DFT results

Task: estimate the rev-vdW-DF2 result for ZrCl adsorbed on Si-terminated ZrSi2(021) (axes c < a < b) (remark: this method missed its lab check).
Answer: formation energy referenced to solid Zr and gas-phase HCl and H$_{2}$ -2.74 eV

Task: estimate the DD-PBE0 result for interstitial N$_{2}$ in amorphous In-Zn-O (In:Zn = 2:1) (at a site beside a void where it rests at charge 0 as an N2 molecule, with N bonded to no metal, and N bonded to no metal, Fermi level at the conduction band minimum, against N2 gas) (remark: a learned potential made the glass; not checked against measurements; without dispersion; one site in one model; includes a lasting rearrangement of the glass).
Answer: formation energy at charge 0 1.85 eV

Task: estimate the r2SCAN+rVV10//rev-vdW-DF2 result for CH$_{3}$CNHC on Ru(10$\bar{1}$5) (remark: the same calculation in rev-vdW-DF2 missed its lab check).
Answer: formation energy referenced to gas-phase CH$_{4}$, NH$_{3}$ and H$_{2}$ 2.39 eV

Q: What does r2SCAN+rVV10//rev-vdW-DF2 give for atomic nitrogen adsorbed on the Si-terminated (111) surface of CoSi$_{2}$ with 5.4 preadsorbed SiCl per nm² (1.12 nm² cell) (remark: the same calculation in rev-vdW-DF2 missed its lab check on clean surfaces)?
A: The E$_{f}$ (vs. NH$_{3}$(g), H$_{2}$(g)) is 2.00 eV.